Computed values

formula; method; E_surf [J/m2]; clearing chemical potential [eV]; mean surface stress [N/m]; absolute chemical potential offset from the nearest phase boundary [eV]; ΔE (segregation) [eV]
germanium in the (001) face of silicon at −1 percent strain with the arsenic chemical potential set to Δμ = −0.1 eV; r²SCAN; 0.492; -0.975; 1.85; 0.87; -0.00341